Simulation summary

compound & symmetry & theory & remark & result \\
\hline
Ba9In4 & I4/m, tetragonal & r²SCAN & - & formation energy per atom -0.40 eV per atom \\
SrPd3P2 & C2/m, monoclinic & r²SCAN & - & compression modulus 116 GPa \\
Bi2Fe4O9 & Pbam & r2SCAN+rVV10 & - & net spin moment 0.00 μB per atom \\
Zn2TaN3 (100) & Cmc21, orthorhombic & r2SCAN+rVV10 & - & γ_surf 1.34 J m⁻² \\
PrCoSi & P4/nmm, tetragonal & r²SCAN & - & formation energy per atom -0.63 eV per atom \\
Zr2Ni2GaSb & R3m, rhombohedral & r2SCAN+rVV10 & - & mass per unit volume 7.63 g cm⁻³; E_coh 5.40 eV per atom \\
Ca3La2Ag3CrF18 & P1, triclinic & r²SCAN & the magnetic order is undecided & net spin moment 0.11 μB per atom \\
BaSr2(PO4)2 & R-3m, rhombohedral & HSE06 & - & net spin moment 0.00 μB per atom \\